We ran r²SCAN on Mg3Cu4Al2 [C2/m] and found that its DOS(E_F) is 0.26 per eV per atom.

When TaNiIrPt [I-4m2] is calculated with r²SCAN, the ΔE_f is -0.61 eV atom⁻¹.